DFT results

rhombohedral ordered Hg0.2Zn0.8S0.4Se0.6 [R3m, rhombohedral]
functional: LDA
remark: doubtful: it includes the strain energy of another functional's geometry
formation energy: -0.60 eV atom⁻¹

Pd5Pt3Si4 [I-42m]
functional: vdW-DF-cx
remark: doubtful: it includes the strain energy of another functional's geometry
formation energy: -0.65 eV atom⁻¹

TiPdNiSn [F-43m]
functional: BLYP
remark: doubtful: it includes the strain energy of another functional's geometry
formation energy: -0.29 eV atom⁻¹

MgZn2In2O6 [R3m]
functional: LDA
remark: doubtful: it includes the strain energy of another functional's geometry
formation energy: -1.84 eV atom⁻¹

Cd2Si2AsSb3 [C2]
functional: GGA-PBEsol
formation energy: 0.05 eV atom⁻¹

orthorhombic In3Co3Ir3HfLu2 [Imm2, orthorhombic]
functional: GGA-PBEsol
remark: not the ground state
formation energy: -0.41 eV atom⁻¹

Ca3SeTe2 [Immm]
functional: HSE06
formation energy: -1.95 eV atom⁻¹

monoclinic Pd2P4SO11 [P2, monoclinic]
functional: WC
remark: doubtful: it includes the strain energy of another functional's geometry
formation energy: -1.52 eV atom⁻¹

cubic ordered Hf0.5Zr0.5Mn2 [F-43m, cubic]
functional: AM05
remark: doubtful: it includes the strain energy of another functional's geometry
formation energy: -0.26 eV atom⁻¹

hexagonal CaBaBO3F [P-6, hexagonal]
functional: r2SCAN+D3(BJ)-ATM
formation energy: -3.33 eV atom⁻¹

Cd4ZnS4Se [R3m]
functional: r2SCAN+D3(BJ)
remark: doubtful: it includes the strain energy of another functional's geometry
formation energy: -0.85 eV atom⁻¹

cubic AgCu3Sc4 [Im-3m, cubic]
functional: LDA
formation energy: -0.27 eV atom⁻¹